{"formula": "BaCa2F6", "sg": "#164", "xc": "SevenNet-l3i5 (machine-learned potential)", "remark": "without LO-TO splitting", "highest zone-center phonon [cm⁻¹]": 366}
{"formula": "FeCoPd", "sg": "#107", "xc": "PET-OMat-S (machine-learned potential)", "remark": "doubtful: it relaxed to a cell whose proportions differ from the given one's by over 8%; without LO-TO splitting", "highest zone-center phonon [cm⁻¹]": 267}
{"formula": "Sc3In2N5", "sg": "#71", "xc": "PBE", "remark": "without LO-TO splitting", "highest zone-center phonon [cm⁻¹]": 585}
{"formula": "TaWGe2Si2", "sg": "#38", "xc": "MACE-MPA-0 (machine-learned potential)", "remark": "without LO-TO splitting", "highest zone-center phonon [cm⁻¹]": 289}
{"formula": "Mn2ZnAl", "sg": "#123", "xc": "MACE-MPA-0 (machine-learned potential)", "remark": "without LO-TO splitting", "highest zone-center phonon [cm⁻¹]": 304}
{"formula": "Zn5Se4Te", "sg": "#160", "xc": "LDA", "remark": "without LO-TO splitting", "highest zone-center phonon [cm⁻¹]": 246}
{"formula": "NbWGe2Si2", "sg": "C2/m", "xc": "PET-MAD-S 1.6 (machine-learned potential)", "remark": "without LO-TO splitting", "highest zone-center phonon [cm⁻¹]": 349}
{"formula": "ScIn2GaO6", "sg": "P-6m2", "xc": "PBE", "remark": "without LO-TO splitting", "highest zone-center phonon [cm⁻¹]": 621}